Simulation summary

1. intermetallic Nb10ZnAl4 (P42/mnm), (301) facet: DFT (r2SCAN) surface energy σ 2.49 J/m^2
2. rhodium vanadium oxide (RhVO4) (Cmcm), (011) facet: DFT (r2SCAN) surface energy σ 1.27 J/m^2
3. terbium yttrium antimonide (TbYSb2) (P-3m1), (10-11) facet: r2SCAN+rVV10 surface energy σ 1.14 J/m^2
4. intermetallic FeCuAl2 (Fm-3m), (110) facet: DFT (r2SCAN) surface energy σ 1.54 J/m^2
5. lanthanum indium oxide (La3InO6) (P21/c), (11-2) facet: DFT (r2SCAN) surface energy σ 0.93 J/m^2
6. cotunnite-type SnCl2 (Pnma), (101) surface: r2SCAN+rVV10 surface energy σ 0.21 J/m^2
7. strontium tantalum nitride (SrTa2N2) (R-3m), (01-18) facet: DFT (r2SCAN) surface energy σ 1.21 J/m^2
8. Zn2Sc3In5Sn2O18 (P3), (0001) facet: DFT (r2SCAN) surface energy σ 1.36 J/m^2